Computed values

Ta2NbN3 (Ima2, orthorhombic), (010)-oriented surface, 8.9 Å thick; MACE-MPA-0 (machine-learned potential); surface energy γ 2.2 J/m^2
antifluorite K2Se, (111)-oriented surface, 17.2 Å thick; DFT (r2SCAN); VBM depth below vacuum 3.5 eV
ullmannite-type NiSbSe, (001)-oriented surface, 12.1 Å thick; DFT (PBE) (remark: doubtful: it includes the strain energy of another functional's geometry); surface energy γ 0.4 J/m^2
Mg3Zn2O5 (C2/m), (100) surface, 12.9 Å film; HSE06+D4; VBM depth below vacuum 5.4 eV